{"compound": "polar orthorhombic (Pca21) Hf0.5Zr0.5O2 with Lu on 6.25% of the cation sites and compensating vacancies on 1.56% of the O sites", "system": "(001) film at -2% biaxial strain, one quasi-random Hf15Zr15Lu2O63 cell, uniform polarization reversal through the tetragonal structure", "method": "r2SCAN+rVV10", "volume per cation site (at the transition state) [Å³]": 32.81, "calculated band gap (at the transition state) [eV]": 4.15}
{"compound": "wurtzite AlN with Zn on 8.33% of the cation sites and Ti on 8.33% of the cation sites", "system": "(0001) film at 0% biaxial strain, one quasi-random Al40Zn4Ti4N48 cell, uniform polarization reversal through the layered hexagonal structure", "method": "r2SCAN+rVV10", "volume per cation site (at the transition state) [Å³]": 19.01, "c/a ratio (at the transition state)": 1.421, "calculated band gap (at the transition state) [eV]": 1.43}
{"compound": "ferroelectric ZrO2 (space group Pca2_1) with aluminum on 12.5% of the cation sites filling contiguous a-normal cation layers in succession and compensated by vacancies on 3.12% of the oxygen sites", "system": "stress-free Zr28Al4O62 supercell, uniform polarization switching with interchange of the polar and nonpolar layers", "method": "r2SCAN+rVV10", "remark": "the polar phase is strongly distorted", "volume per cation site (at the transition state) [Å³]": 33.40, "calculated band gap (at the transition state) [eV]": 3.95}
{"compound": "rock salt AlN with In on 16.7% of the cation sites and Y on 16.7% of the cation sites", "system": "stress-free, one quasi-random Al32In8Y8N48 cell", "method": "r2SCAN+rVV10", "volume per cation site [Å³]": 20.57}
{"compound": "Ba-doped Pbcn HfO2 (6.25 cat.% Ba) with compensating O vacancies on 3.12% of O sites", "system": "film constrained in plane to the (111) net of the polar phase, biaxially strained by +2%, own lowest-energy orientation, alloy modeled by one Hf30Ba2O62 SQS", "method": "r2SCAN+rVV10", "volume per cation site [Å³]": 35.95, "mean in-plane stress (positive if tensile) [GPa]": 3.1}
{"compound": "Hf0.5Zr0.5O2 in the tetragonal P42/nmc structure with Pr replacing 6.25% of the cations, charge-balanced by vacancies on 1.56% of the O sites", "system": "fully relaxed, single Hf15Zr15Pr2O63 SQS", "method": "r2SCAN+rVV10", "remark": "the tetragonal cell is distorted, and is tetragonal only on average", "volume per cation site [Å³]": 33.92}
{"compound": "P42/nmc tetragonal Hf0.5Zr0.5O2:N (3.12% of anion sites) with charge-compensating V_O (1.56% of O sites)", "system": "film constrained in plane to the (111) net of the polar phase, biaxially strained by -2%, own lowest-energy orientation, alloy modeled by one Hf16Zr16O61N2 SQS", "method": "r2SCAN+rVV10", "volume per cation site [Å³]": 33.08, "mean in-plane stress (positive if tensile) [GPa]": -2.8}
{"compound": "ZrO2:In (Pca2₁, 6.25% cation-site substitution, 1.56% of O sites vacant for charge balance)", "system": "(001) layer under equibiaxial strain of -2%, one Zr30In2O63 special quasi-random cell, domain-wall-free switching through Pbcm with oxygen displaced across the cation layers", "method": "r2SCAN+rVV10", "volume per cation site (at the transition state) [Å³]": 32.97, "calculated band gap (at the transition state) [eV]": 3.68}
{"compound": "wurtzite Zn0.67Mg0.33O with S on 8.33% of the anion sites", "system": "stress-free, one quasi-random Zn32Mg16O44S4 cell, lowest unconstrained path found for polarization reversal in 48 formula units", "method": "r2SCAN+rVV10", "volume per cation site (at the transition state) [Å³]": 24.96, "c/a ratio (at the transition state)": 1.599, "calculated band gap (at the transition state) [eV]": 2.00}
{"compound": "(Sr, Ta):Hf0.5Zr0.5O2, antipolar orthorhombic Pbca, Sr/(all cations) = 3.12%, Ta/(all cations) = 6.25%", "system": "fully relaxed, single Zr15Hf14Ta2SrO64 SQS", "method": "r2SCAN+rVV10", "volume per cation site [Å³]": 33.41}
{"compound": "Sr,Ta-codoped polar orthorhombic HfO2 (Pca2₁) with 6.25% Sr and 12.5% Ta on the cation sites", "system": "stress-free, one SQS (Hf26Ta4Sr2O64), homogeneous switching, polar layers become spacers and spacers become polar", "method": "r2SCAN+rVV10", "volume per cation site (at the transition state) [Å³]": 35.53, "calculated band gap (at the transition state) [eV]": 4.30}
{"compound": "ZrO2 in the tetragonal P42/nmc phase with 6.25% barium and 12.5% tantalum substitution on the cation sublattice", "system": "fully relaxed, single Zr26Ta4Ba2O64 SQS", "method": "r2SCAN+rVV10", "remark": "the tetragonal cell is distorted, and is tetragonal only on average", "volume per cation site [Å³]": 34.65}
{"compound": "antipolar orthorhombic (Pbca) HfO2 with Sc on 6.25% of the cation sites and compensating vacancies on 1.56% of the O sites", "system": "clamped to the polar phase's (111) plane at -1% biaxial strain, in its own lowest orientation, one quasi-random Hf30Sc2O63 cell", "method": "r2SCAN+rVV10", "volume per cation site [Å³]": 32.67, "mean in-plane stress (positive if tensile) [GPa]": -2.8}
{"compound": "Zn,W-codoped polar orthorhombic Hf0.5Zr0.5O2 (Pca2₁) with 6.25% Zn and 6.25% W on the cation sites", "system": "stress-free, single Hf14Zr14Zn2W2O64 special quasirandom structure, collective polarization reversal through the Pbcm intermediate with oxygen crossing the cation planes", "method": "r2SCAN+rVV10", "volume per cation site (at the transition state) [Å³]": 32.47, "calculated band gap (at the transition state) [eV]": 2.74}
{"compound": "layered hexagonal ZnO doped with 8.33 cat% Be, held flat", "system": "wz (0001) in-plane lattice, ε∥ = -3%, 1 SQS, Zn44Be4O48", "method": "r2SCAN+rVV10", "volume per cation site [Å³]": 23.27, "c/a ratio": 1.834, "mean in-plane stress (positive if tensile) [GPa]": -8.0}
{"compound": "ZrO2 (Pca2₁)", "system": "(101) film, +1% biaxial strain, homogeneous switching via Pbcm with O crossing the cation planes", "method": "r2SCAN+rVV10", "volume per cation site (at the transition state) [Å³]": 33.78, "calculated band gap (at the transition state) [eV]": 4.49}
{"compound": "Mg,W-codoped polar orthorhombic ZrO2 (Pca2₁) with 6.25% Mg and 6.25% W on the cation sites", "system": "zero stress, one Zr28Mg2W2O64 SQS supercell, best unconstrained minimum-energy path found for switching 32 f.u.", "method": "r2SCAN+rVV10", "volume per cation site (at the transition state) [Å³]": 34.14, "calculated band gap (at the transition state) [eV]": 3.37}
{"compound": "layered hexagonal (held flat) ZnO with Na on 8.33% of the cation sites and In on 8.33% of the cation sites", "system": "stress-free, one quasi-random Zn40Na4In4O48 cell", "method": "r2SCAN+rVV10", "volume per cation site [Å³]": 23.30, "c/a ratio": 1.286}
{"compound": "Y,W-codoped polar orthorhombic ZrO2 (Pca2₁) with 6.25% Y and 3.12% W on the cation sites", "system": "stress-free, one SQS (Zr29Y2WO64), homogeneous switching, polar layers become spacers and spacers become polar", "method": "r2SCAN+rVV10", "volume per cation site (at the transition state) [Å³]": 34.25, "calculated band gap (at the transition state) [eV]": 3.15}
{"compound": "rocksalt-structured Al0.67Sc0.33N with 2.08% of its cation sites taken by Ca and 2.08% by Si", "system": "fully relaxed, single Al30Sc16SiCaN48 SQS", "method": "r2SCAN+rVV10", "volume per cation site [Å³]": 18.90}
{"compound": "polar orthorhombic (Pca21) ZrO2 with Mg on 6.25% of the cation sites and Mo on 6.25% of the cation sites", "system": "stress-free, one quasi-random Zr28Mg2Mo2O64 cell, uniform polarization reversal with the polar and spacer layers swapping roles", "method": "r2SCAN+rVV10", "remark": "the band's highest image may be no saddle; another path to the same state is lower", "volume per cation site (at the transition state) [Å³]": 36.22, "calculated band gap (at the transition state) [eV]": 2.64}
{"compound": "Hf0.5Zr0.5O2 + 6.25 at.% Er (cation basis), orthorhombic Pbca, antipolar, with 1.56% of O sites empty to balance the dopant charge", "system": "film constrained in plane to the (001) net of the polar phase, biaxially strained by +2%, own lowest-energy orientation, alloy modeled by one Hf15Zr15Er2O63 SQS", "method": "r2SCAN+rVV10", "volume per cation site [Å³]": 34.25, "mean in-plane stress (positive if tensile) [GPa]": 6.8}
{"compound": "Hf0.5Zr0.5O2:Sr (Pca2₁, 3.12% cation-site substitution, 1.56% of O sites vacant for charge balance)", "system": "(111) epitaxial film, biaxial strain of -1%, alloy modelled by one Zr16Hf15SrO63 SQS, spatially uniform switching where the spacer layers turn polar and the polar layers turn into spacers", "method": "r2SCAN+rVV10", "volume per cation site (at the transition state) [Å³]": 33.69, "calculated band gap (at the transition state) [eV]": 4.27}
{"compound": "polar orthorhombic (Pca21) ZrO2 with Zn on 3.12% of the cation sites and compensating vacancies on 1.56% of the O sites", "system": "(001) film at 0% biaxial strain, one quasi-random Zr31ZnO63 cell, uniform polarization reversal with the polar and spacer layers swapping roles", "method": "r2SCAN+rVV10", "volume per cation site (at the transition state) [Å³]": 33.96, "calculated band gap (at the transition state) [eV]": 4.16}